We ran DFT (PBEsol) on an uncharged 180° domain wall in an SnS-type monolayer of Sn2SSe (Sn and S above, Sn and Se below) (started on a row with a lower metal, two walls per 6 cells) (remark: not checked against measurements; the wall may be at a saddle, and functionals differ widely) and found that its wall energy (negative if stripes are preferred) is 9.08 meV/Å and its peak polar displacement between the walls as a share of the uniform layer's is 0.68.